DFT results

crystal	space group	system	theory	result
GaGeSc2Ti2	P4mm, No. 99	1:1 superlattice	PBEsol+DMFT	max. long-lived d moment (PM state) 0.357 μ_B; max. instantaneous d moment 1.674 μ_B; quasiparticle mass enhancement 1.264
FeLaSn2Ta	Cmmm, No. 65	2:2 superlattice	PBEsol+DMFT	max. long-lived d moment (PM state) 2.277 μ_B; max. instantaneous d moment 2.588 μ_B
As2BaCrNi	I-4m2, No. 119	-	PBEsol+DMFT	max. long-lived d moment (PM state) 1.813 μ_B; max. instantaneous d moment 2.686 μ_B; quasiparticle mass enhancement 3.237
HfVSe4	P-3m1	2 + 2 superlattice	PBEsol+DMFT	max. long-lived d moment (PM state) 0.997 μ_B; max. instantaneous d moment 2.018 μ_B; quasiparticle mass enhancement 1.893